Simulation summary

| crystal | method | surface energy [J/m²] | clearing potential [eV] | distance to a phase boundary [eV] | segregation energy [eV] |
|---|---|---|---|---|---|
| C impurity in strained Si(001) under Bi (ε = +3%, Δμ_Bi = −0.2 eV) | r²SCAN | 0.626 | -1.06 | 0.67 | -0.141 |